Simulation summary

With vdW-DF2, we obtain for a (100)-oriented Fe2MnGeN surface [I4/mcm] (7.7 Å film) (remark: not the ground state) a density of states within about 0.2 eV of the Fermi energy of 0.876 states/eV per atom, a spin polarization near EF of -26.32 % and a highest spin moment of any atom of 1.816 μ_B. Calculations on YZnGa2 [P4/mmm] with DFT-r2SCAN yield a cell length a of 4.233 Å and a lattice parameter c of 4.188 Å. With HISS, we obtain for a (11-20)-oriented YbPt2B surface [P6222] (6.2 Å film) (remark: doubtful: it includes the strain energy of another functional's geometry) an E_surf of 1.6 J/m². Calculations on a (0001)-oriented surface of Bi2S3 (bismuth(III) sulfide) [R-3c] (6.2 Å film) with HSE12 yield a CBM depth below vacuum of 3.6 eV. With SevenNet-0+D3(BJ) (machine-learned potential), we obtain for a germanium substitutional on gallium (GeGa) (next to 1 Ga and 3 Se) in InGa3Se2S2 [P-3m1] (1 in 18) a substitution energy of 0.5 eV. With DFT-r2SCAN, we obtain for In3Se [R-3m] a cell length a of 3.980 Å, a lattice parameter c of 23.42 Å, a mass density of 6.566 g/cm3, an avg. NN distance rNN of 2.969 Å and a shortest interatomic distance of 2.921 Å. With r2SCAN+SOC, we obtain for a silicon substitutional on niobium (SiNb) (7-fold site) in Nb5Se4 [I4/m] (1 in 15) a density of states within about 0.4 eV of the Fermi energy of 0.489 states/eV per atom. Calculations on a neutral aluminum vacancy defect (VAl) (8-fold site) in Ni2AgAl3 [P4/mmm] (24-atom cell, from the pure elements) with DFT-r2SCAN (remark: doubtful) yield an E_f of 2.7 eV. With PBEsol+DMFT, we obtain for a lead substitutional on chromium (PbCr) in PdCr2Te4 [I41/amd] (1 in 8) a largest long-lived d-shell local moment in the paramagnetic state of 3.193 μ_B and a maximum instantaneous local moment of a d shell of 3.437 μ_B. With rev-vdW-DF2, we obtain for an isolated sheet of Hf4ZrSTe9 a work function Φ of 4.9 eV. With MS-PBEl, we obtain for a thin (101)-oriented layer of RhSn2 (about 11 Å thick, with Ga for the outermost Sn) a work function Φ of 4.5 eV. With DFT-HSE06, we obtain for BaSiTe3 [P-1] a calculated minimum direct band gap of 1.988 eV.